Calculated properties

At the r²SCAN level, LaMg2PtSn intermetallic (space group I4mm) shows an unscreened Drude plasma frequency ħω_p of 4.30 eV, a lowest principal unscreened plasma frequency of 4.05 eV, a lowest plasmon frequency of 11.07 eV, a plasmonic figure of merit −ε′/ε″ at 633 nm of 0.48, a solar-weighted absorptance of an optically thick sample of 41 % and a luminous transmittance of a 10 nm thick film of 29 %. At the r²SCAN level, Hf3Mn2Cu (space group P4/mmm) shows a Mn-site μ_spin magnitude (incl. SOC) of 3.37 μ_B and a net μ_spin (SOC) of 4.46 μB per formula unit. According to r²SCAN, the palladium gold silicide Pd8AuSi2 (space group P1) has a Pd 4d partial density of states at the Fermi level per eV per Pd atom of 0.30, an Au 5d partial density of states at the Fermi level per eV per Au atom of 0.16 and a Si 3p partial density of states at the Fermi level per eV per Si atom of 0.39. At the r2SCAN+U level, the francium potassium chromium fluoride Fr2KCrF6 (space group Fm-3m) shows an average volume per atom of 18.8 Å³/atom. At the r2SCAN+rVV10 shifted to the HSE06 gap level, the strontium indium sulfide Sr2InS4 (space group P-1) shows a RI (long-wavelength limit) of 2.22, a high-frequency dielectric constant of 4.95, a refractive index n (λ = 589 nm) of 2.32, a static electronic birefringence of 0.057, a birefringence (λ = 589 nm) of 0.065 and a ν_d of 17. At the r2SCAN+U shifted to the HSE06 gap level, ZnCr2(PO4)2 (space group C2/c) shows a direct-transition absorption onset at α = 1 × 10⁴ cm⁻¹ of 4.84 eV, a calculated energy difference ΔE (absorption onset minus band gap) of 1.43 eV, a direct-transition absorption onset at α = 10 × 10⁴ cm⁻¹ of 6.56 eV, an α_direct at λ = 589 nm of 0.00 per μm and a photovoltaic efficiency limit of a 0.5 μm film from direct optical transitions of 0.1 %. At the r²SCAN level, Sc4C2P (space group Cmcm) shows a volume scaling exponent of the magnetic moment of 0.30 and a bulk modulus −V(∂P/∂V) of 125 GPa. At the r²SCAN level, SrScO(AsO4) (space group C2/c) shows a principal EFG component V_zz at the Sr site of 10.2 ×10²¹ V/m², a Sr-site field-gradient asymmetry parameter of 0.92, a Sr quadrupolar coupling constant C_Q (absolute value) of 75.2 MHz, a maximum strontium nuclear quadrupole resonance (NQR) frequency of 11.6 MHz, a principal EFG component V_zz at the Sc site of -13.0 ×10²¹ V/m² and a Sc-site field-gradient asymmetry parameter of 0.12. According to r2SCAN+U, the calcium tantalum molybdenum oxide Ca2TaMoO6 (space group P21/m) has a Mo quadrupolar coupling constant C_Q (absolute value) of 5.34 MHz and a maximum molybdenum nuclear quadrupole resonance (NQR) frequency of 1.60 MHz. According to r2SCAN+U, the gallium chromium vanadium oxide GaCrVO6 (space group P42nm) has an effective mass of electrons in the (001) plane of 3.1 m0 and an electron effective mass m_e* along the c direction of 17 m0. According to r²SCAN, Li2EuGeSe3S (space group Cm) has an n-type DOS effective mass of 0.48 m0, an effective DOS N_c (T = 300 K) of 8.4e+18 cm⁻³, a ΔE to next CB (same spin) of 1.10 eV, a m_h* (DOS) of 37 m0, an effective density of states at the valence band edge at 300 K of 5.5e+21 cm⁻³ and a valence-band separation E_v1 − E_v2 within the VBM spin channel of 0.00 eV. At the r²SCAN level, Ni4Rh3 intermetallic (space group C2/m) shows an average volume per atom of 12.2 Å³/atom.